Computed values

| Formula | Symmetry | System | Theory | Remark | Result |
|---|---|---|---|---|---|
| Ca1 Cu2 Zn3 | P6/mmm | - | revPBE | - | near-Fermi-level density of states (DOS, window half-width ≈ 0.4 eV) 0.434 states/eV per atom |
| Ba1 Ga1 Mg14 | Amm2 | Li_Mg (site 1 of 7), 1/28 substitution | DFT (PBEsol) | - | near-Fermi-level density of states (DOS, window half-width ≈ 0.4 eV) 0.443 states/eV per atom |
| α-tantalum metal | - | Au_Ta, 1/32 substitution | DFT (PBE) | - | near-Fermi-level density of states (DOS, window half-width ≈ 0.4 eV) 1.123 states/eV per atom |
| HfZr2CN2 | P3m1 | Pb substituting for Zr (next to 6 N), 1 in 8 | DFT (PBE) | - | near-Fermi-level density of states (DOS, window half-width ≈ 0.4 eV) 0.226 states/eV per atom |
| Cd1 Sn1 Te3 | R3m | - | r2SCAN meta-GGA | - | near-Fermi-level density of states (DOS, window half-width ≈ 0.4 eV) 0.542 states/eV per atom |
| Co1 Ni3 Pd4 | R-3m | - | DFT (PBEsol) | - | near-Fermi-level density of states (DOS, window half-width ≈ 0.4 eV) 1.380 states/eV per atom; spin polarization near the Fermi level -67.40 %; largest local spin magnetic moment μ_spin 2.066 Bohr magnetons |
| Hf2SeTe3 | P3m1 | P substituting for Se, 1 in 4 | PBE+D3(BJ) | - | near-Fermi-level density of states (DOS, window half-width ≈ 0.4 eV) 0.408 states/eV per atom |
| RhCo | P-6m2 | Fe substituting for Co, 1 in 18 | DFT (PBEsol) | - | near-Fermi-level density of states (DOS, window half-width ≈ 0.4 eV) 1.249 states/eV per atom; spin polarization near the Fermi level -4.69 %; net magnetic moment of the simulation cell (spin only) 42.32 Bohr magnetons; largest local spin magnetic moment μ_spin 2.749 Bohr magnetons |
| Co1 Hf1 Ni1 Si2 | I-4m2 | v_Ni (q = 0), 25-site supercell | DFT (PBEsol) | - | near-Fermi-level density of states (DOS, window half-width ≈ 0.4 eV) 0.596 states/eV per atom; largest local spin magnetic moment μ_spin 0.000 Bohr magnetons |
| Mo1 Se2 Te2 Ti1 | P-6m2 | Br_Se, ε_biaxial = -0.8%, strain plane (0001) in the ordered-cell basis, doping level 1/8 | DFT-LDA | doubtful | near-Fermi-level density of states (DOS, window half-width ≈ 0.4 eV) 0.679 states/eV per atom |
| Nb1 S4 V1 | P-6m2 | Ru_Nb, 1/4 substitution | rVV10 | - | near-Fermi-level density of states (DOS, window half-width ≈ 0.4 eV) 0.351 states/eV per atom; spin polarization near the Fermi level -21.68 %; net magnetic moment of the simulation cell (spin only) 3.933 Bohr magnetons; largest local spin magnetic moment μ_spin 0.866 Bohr magnetons |
| Co2NiSi6 | I4/mmm | Pt substituting for Ni, 1 in 5 | r2SCAN meta-GGA | - | near-Fermi-level density of states (DOS, window half-width ≈ 0.4 eV) 0.219 states/eV per atom |